Simulation summary

rev-vdW-DF2 gives CH₃CNCH₂* on Al/Cu-terminated θ-CuAl₂(101) a net Bader charge of the adsorbate of -1.68 e, an adsorption-induced work function change at a coverage of one adsorbate per 1.41 nm² of -0.43 eV and an upper end of the adsorbate's harmonic vibrational spectrum of 3033 1/cm. rev-vdW-DF2 predicts that Cu(cod) adsorbed on Al/Cu-terminated η2-CuAl(001) (axes b < c < a) (cod: 1,5-cyclooctadiene) has a net Bader charge of the adsorbate of -1.09 e, an adsorption-induced work function change at a coverage of one adsorbate per 1.23 nm² of -0.65 eV and an upper end of the adsorbate's harmonic vibrational spectrum of 3039 1/cm. rev-vdW-DF2 predicts that SiHCl3 adsorbed on Si-terminated MnP-type RhSi(011) (axes b < a < c) precovered with 20.2 Rh per nm² (1.58 nm² cell) (remark: an adsorbed state may be short-lived; it may split as it lands) has a net Bader charge of the adsorbate of 0.04 e, a Δφ on adsorption of -0.69 eV and an upper end of the adsorbate's harmonic vibrational spectrum of 2227 1/cm. r2SCAN+rVV10 gives Hf(NEtMe)4 adsorbed on α-cristobalite SiO2(101) with 4.9 F per nm² (coverage 0.61 per nm², intact) a net Bader charge of the adsorbate of 0.12 e and an adsorption-induced vacuum level shift of -0.95 eV.